CaAgBiTe3 (P21/m) / r2SCAN shifted to the HSE06 gap+SOC / n (λ = 589 nm, E at 24° to c): 3.89 / RI at 589 nm (along b): 4.02 / refractive index at 589 nm for light polarized at 13° to a: 4.55
CsFe2AuBr8 (C2/m) / r2SCAN+U+rVV10 shifted to the HSE06 gap / refractive index approximately perpendicular to (001) at a wavelength of 589 nm: 2.15 / refractive index at 589 nm for light polarized at 3° to a: 2.28 / RI at 589 nm (along b): 2.46
In2HfF6 (P-3m1) / r2SCAN+rVV10 shifted to the HSE06 gap / real part of the refractive index at 589 nm with the electric field perpendicular to c: 1.95 / refractive index along the c axis at 589 nm: 1.82
KYS2O8 (R-3) / r2SCAN shifted to the HSE06 gap / real part of the refractive index at 589 nm with the electric field perpendicular to c: 1.60 / refractive index along the c axis at 589 nm: 1.61